Calculated properties

When an In atom (with a share of the trapped electrons; neighbours O at 2.10, 2.14, 2.33 and 2.48 Å; nearest metal Zn at 2.66 Å; 2.98 Å from the defect) at interstitial H (charge -1; as a hydroxyl; nearest metals Zn at 2.5 Å, In at 2.6 Å, Zn at 2.6 Å, In at 3.0 Å and Zn at 3.0 Å) in low-density amorphous InGaZnO4 (4.75 g/cm³) is calculated with HSE06 ΔSCF on r2SCAN geometries (remark: not checked against measurements; a learned potential made the glass; it may ionize in a larger cell; metals trap two of the electrons, and in HSE06 such forms are almost never as stable as charge +1; without the cell's charged background, about 0.2 eV higher per unit of positive charge), the In 3d BE shift vs. mean In BE of the defect-free film is -1.05 eV.